When the band of the bend of CH bonded to two C and Hf (mixed with the C-C stretch of CH bonded to two C and Hf; the 4th highest in wavenumber of 6 such; 2 modes per cell) at the reacting site after the step Si-H* + HfCp(NMe2)3 → Si-Hf(C5H5)(NMe2)2* + HNMe2 on H-saturated Si(100)-2×1 (two H per dimer, one on each Si) (cell area 1.2 nm²) is calculated with r2SCAN+rVV10 (remark: the product may have lower forms), the intensity-weighted band centre (harmonic) is 1032 cm^-1 and the harmonic frequency ω of the deuterated analog (D for H) is 783 cm^-1.

When Al on Si's site next to C on O's site in alpha-quartz SiO2 (P3221) (charge +3, C1 symmetry, local vibrational mode: the only one, mainly a stretch of O-C) is calculated with PBEsol at r2SCAN's lattice (remark: its lab check passed, but had no case like this; the structure may be metastable in r2SCAN), the mode frequency (harmonic) is 2295 cm^-1.